First-principles data

r2SCAN+U+rVV10 predicts that orthorhombic MnAgK₂Br₅ (Cmc2₁, no. 36) has a calculated band gap of 3.25 eV.
r2SCAN+U shifted to the HSE06 gap gives BaCuFeCmO5 (P4mm) a calculated onset above band gap of 0.63 eV, an onset of direct absorption at 10 per μm of 3.40 eV, a direct absorption at 589 nm of 0.00 per μm and an efficiency of an ideal solar cell 0.5 μm thick by direct absorption of 2.8 %.
DFT-r2SCAN predicts that monoclinic Co₄Zr₂HfAs₄ (Pm, no. 6) has a largest spin moment within a sphere of 1.45 μB.
DFT-r2SCAN gives triclinic PtNi₅Ti₆ (P-1, no. 2) a calculated band gap of 0.00 eV.
DFT-r2SCAN gives tetragonal ZrScGe (I4/mmm, no. 139) a unscreened plasma energy of free electrons of 2.82 eV, a least unscreened plasma energy over polarisations of 2.10 eV, a lowest plasmon of 16.07 eV, a sunlight absorbed by an opaque piece of 49 %, a daylight through a 10 nm film of 22 % and a width of hyperbolic range of 0.00 eV.
r2SCAN+rVV10 shifted to the HSE06 gap predicts that monoclinic ThK₂SeS₂ (C2/m, no. 12) has a refractive index at 589 nm (at 8° from c) of 2.15, a refractive index at 589 nm (nearly perpendicular to the bc plane) of 2.25 and a refractive index at 589 nm (along b) of 2.26.
r2SCAN+rVV10 gives rhombohedral In₅Cl₉ (R-3c, no. 167) an electrons per atom (filled shells, In 5s) of 1.5, a band centre from the valence band top (filled shells, In 5s) of -2.30 eV, an electrons per atom (filled shells, In 5p) of 1.0, an electrons per atom (filled shells, Cl 3p) of 5.4 and a band centre from the valence band top (filled shells, Cl 3p) of -2.05 eV.
DFT-r2SCAN predicts that rhombohedral Fe₉Nb₂Y (R-3m, no. 166) has a resistivity times mean free path along worst axis of 30.3 ×10⁻¹⁶ Ω m² and a spin polarisation of current of 20 %.
r2SCAN+rVV10 predicts that tetragonal KRbGeBr₄ (I4mm, no. 107) has an electrons per atom (filled shells, Rb 4p) of 6.0, a band centre from the valence band top (filled shells, Rb 4p) of -11.19 eV, an electrons per atom (filled shells, K 3p) of 6.0, a band centre from the valence band top (filled shells, K 3p) of -14.19 eV, an electrons per atom (filled shells, Ge 4s) of 1.9 and a band centre from the valence band top (filled shells, Ge 4s) of -7.09 eV.
DFT-r2SCAN gives monoclinic Sn₂PtY₂ (C2/m, no. 12) a mean Bader basin volume (Y) of 17.0 Å³, a mean Bader basin volume (Pt) of 28.5 Å³ and a mean Bader basin volume (Sn) of 29.5 Å³.
r2SCAN+U predicts that rhombohedral NpY₆O₁₂ (R-3, no. 148) has a field gradient Vzz (Y) of -11.1 ×10²¹ V/m² and a field gradient's asymmetry (Y) of 0.35.
DFT-r2SCAN gives monoclinic AlAu₂Ba₂ (C2/m, no. 12) a unscreened plasma energy of free electrons of 2.54 eV, a least unscreened plasma energy over polarisations of 1.62 eV, a lowest plasmon of 8.06 eV, a plasmonic quality −ε1/ε2 at 633 nm of 0.39, a sunlight absorbed by an opaque piece of 43 % and a daylight through a 10 nm film of 37 %.
r2SCAN+rVV10 gives triclinic C₁₃H₁₄CuN₄O₂S (P-1, no. 2) a magnetic moment of 0.00 μB per atom.
DFT-r2SCAN gives tetragonal InTiHf₂B (P4/mmm, no. 123) an absorption of a small sphere in water (400 to 700 nm) of 8.4 μm²/μm³ and an absorption of a small sphere in water (700 to 1350 nm) of 3.6 μm²/μm³.
DFT-r2SCAN predicts that monoclinic Cs₂KFeC₆N₆ (P2₁/c, no. 14) has a gap slope with pressure of -33.4 meV/GPa, a calculated gap slope with log volume of 0.55 eV, a calculated least direct gap slope with log volume of 0.55 eV, a log moment slope with log volume of 0.00 and a hydrostatic bulk modulus of 16.6 GPa.
DFT-r2SCAN gives monoclinic Ag₂CuY₈ (Cm, no. 8) a magnetic moment of 0.08 μB per atom.
DFT-r2SCAN gives orthorhombic ZnCo₃Y₃ (Cmcm, no. 63) an electrons per atom (filled shells, Y 4d) of 2.2, a band centre from the Fermi level (filled shells, Y 4d) of -2.01 eV, an electrons per atom (filled shells, Co 3d) of 7.9, a band centre from the Fermi level (filled shells, Co 3d) of -2.16 eV, an electrons per atom (filled shells, Zn 3d) of 9.9 and a band centre from the Fermi level (filled shells, Zn 3d) of -7.36 eV.
DFT-r2SCAN predicts that monoclinic WBaN₃ (C2/m, no. 12) has a formation energy of -0.79 eV per atom.
DFT-r2SCAN predicts that TiCu5Zn4 (P4/mmm) has a formation energy of -0.11 eV per atom.
DFT-r2SCAN predicts that tetragonal PtEu₂N₂ (I4/mmm, no. 139) has a magnetisation of 1.71 T and a spin polarisation at Fermi level of 98 %.
r2SCAN+rVV10 predicts that C17H15N3S2 (P-1) has a formation energy of 0.02 eV per atom.
r2SCAN+rVV10 gives KHgRuCl6 (P312) a volume of 27.6 Å³ per atom.
DFT-r2SCAN predicts that cubic CuPtMo₃N (P2₁3, no. 198) has a unscreened plasma energy of free electrons of 1.55 eV, a sunlight absorbed by an opaque piece of 36 %, a daylight through a 10 nm film of 11 % and a mean interband ε2 from 800 to 2500 nm of 54.
DFT-r2SCAN gives monoclinic K₃RbAs₂O₅ (Cm, no. 8) a mean Bader basin volume (Rb) of 26.8 Å³, a mean Bader basin volume (K) of 20.0 Å³, a mean Bader basin volume (As) of 21.8 Å³ and a mean Bader basin volume (O) of 17.5 Å³.
DFT-r2SCAN gives hexagonal In₃Co₂Hf₃ (P-62m, no. 189) an interband ε2 (3 eV) of 16 and an interband ε2 (5 eV) of 11.
DFT-r2SCAN gives Ca8PdSn2 (C2/m) a states at the Fermi level per eV per atom of its element (Ca 3d) of 0.28, a states at the Fermi level per eV per atom of its element (Pd 4d) of 0.086, a states at the Fermi level per eV per atom of its element (Sn 5s) of 0.005 and a states at the Fermi level per eV per atom of its element (Sn 5p) of 0.088.
DFT-r2SCAN predicts that Ca3YPd8 (R3m) has a reflectance (450 nm) of 51 %, a reflectance (550 nm) of 55 %, a reflectance (633 nm) of 58 % and a reflectance (650 nm) of 59 %.
DFT-r2SCAN gives tetragonal MoGaSbO₆ (P4₂nm, no. 102) a mean Bader charge (Ga) of 2.05 e, a mean Bader charge (Mo) of 2.38 e, a mean Bader charge (Sb) of 3.05 e and a mean Bader charge (O) of -1.25 e.
r2SCAN+rVV10 gives triclinic CuC₅NH₅Cl₃ (P-1, no. 2) an electron effective mass of 32.00 electron masses.
DFT-r2SCAN predicts that tetragonal Zn₄AgSc₅ (P4/mmm, no. 123) has a shear modulus of 48.2 GPa, a Young's modulus of 121 GPa, a Poisson ratio of 0.26, a density of 5.26 g/cm³, a hydrostatic bulk modulus of 83.6 GPa and a universal anisotropy index of 1.0.
DFT-r2SCAN predicts that Ti3AuN (Cmcm) has a nearest neighbours (Ti–N) of 2.07 Å and a nearest neighbours (Ti–Au) of 2.72 Å.
DFT-r2SCAN predicts that orthorhombic Zr₆GaN₄ (Cmcm, no. 63) has an elastic constant (C44) of 97.7 GPa, an elastic constant (C55) of 122 GPa and an elastic constant (C66) of 146 GPa.